formula; symmetry; case; method; remark; result
amorphous Ga-Zn mixed oxide with a molar Ga-to-Zn ratio of 1:1; -; "O atom (bonded to 2 Ga and 1 Zn; 2.83 Å from the defect) at an O vacancy holding two H (charge +2; as one H on metal and a hydroxyl; the missing O was bonded to 2 Ga and 1 Zn; nearest metals Ga at 1.9 Å, Ga at 1.9 Å, Ga at 3.5 Å, Zn at 3.8 Å and Ga at 3.8 Å)"; r2SCAN; "not checked against measurements; a learned potential made the glass; includes a lasting rearrangement of the glass; without the cell's charged background, about 0.2 eV higher per unit of positive charge; with the core hole its sign may differ"; "initial-state oxygen 1s core-electron binding energy minus its mean value in the film without defects 0.38 eV; O 1s binding energy shift in the initial-state approximation, relative to the same atom without the defect 0.14 eV"
breakdown of Ir(CO)2 already adsorbed on iridium (100) into Ir(CO)* and CO*; -; -; RPBE//rev-vdW-DF2; DFT didn't follow the whole path; forward activation barrier from the adsorbed reactant 0.19 eV
HfZrO4; Pc; Fe on the Hf site, polar orthorhombic phase, Hf and Zr in alternate (001) planes, charge +1, spin 5/2, about C1 symmetry, nucleus: O with 1 Fe at 2.07 Å, 1 Hf at 2.09 Å and 2 Zr at 2.11 to 2.25 Å, 2.07 Å from the atom with the most spin; PBEsol on HSE06 geometries; "a lower, rearranged state exists; not a gapped ground state in this method"; "¹⁷O isotropic hyperfine coupling constant -11.1 MHz; ¹⁷O anisotropic hfi parameter (A∥ − a)/2 -4.07 MHz; ¹⁷O nuclear quadrupole coupling e²Qq/h -1.27 MHz; integrated spin magnetization in the atom's Voronoi volume 0.137 electrons"
CH2OH(ads) → CH2(ads) + OH(ads) on NiAl(100) with Al termination; -; -; RPBE//rev-vdW-DF2; not checked against measurements; reaction energy E_rxn, non-interacting separate adsorbates -1.84 eV